First-principles data

formula	space group	system	theory	remark	result
buckled-dimer Si0.5Ge0.5(100)p(2×2) surface without adsorbates	-	surface Si atom (bonded to 3 Ge, and to O of the adsorbate; 4.4 Å below the adsorbate-free surface's top heavy atom) beside reacted O3 (split into 3 × O (on Si)), surface coverage 0.82 nm⁻²	HSE06 ΔSCF on r2SCAN+rVV10 geometries	one random arrangement of the alloy; other products may be lower	Si 2p3/2 binding energy (referenced to the vacuum level of the adsorbate-free surface, calibrated to one measured line) 105.08 eV; Si 2p3/2 chemical shift referenced to the substrate's own Si 2p3/2 line 0.85 eV
α-quartz SiO2	P3221	interstitial Ir, charge +2, spin 1/2, about C1 symmetry, nucleus: O with 2 Si at 1.63 to 1.66 Å and 1 Ir at 2.47 Å, 2.47 Å from the atom with the most spin	hybrid DFT (HSE06)	-	principal component of A(¹⁷O) with the smallest absolute value -58.0 MHz; principal component of A(¹⁷O) with the second-largest magnitude -58.1 MHz; largest-magnitude principal value of the ¹⁷O hyperfine tensor -89.9 MHz; core-polarization contribution to the ¹⁷O isotropic hyperfine coupling constant 7.52 MHz
reaction Al(EtCp)I2* → Al(EtCp)I* + I* on Al/Ir-terminated IrAl(110)	-	-	rev-vdW-DF2	this method missed its lab check; DFT didn't follow the whole path	transition-state level on the energy profile, with the gas-phase reactant as zero -3.63 eV
SiCl4* → SiCl3* + Cl* on Ni/Si-terminated NiSi(111) with 6.9 preadsorbed CO per nm²	-	supercell area of 1.16 nm²	harmonic transition-state theory on RPBE//rev-vdW-DF2	the surface itself rearranges; may be too fast, as any rise to the separated fragments isn't counted; the reactant is unbound in this method, so this means little	200 °C forward rate constant, log10(k/s⁻¹) -14.9; 300 °C forward rate constant, log10(k/s⁻¹) -10.2; 400 °C forward rate constant, log10(k/s⁻¹) -6.9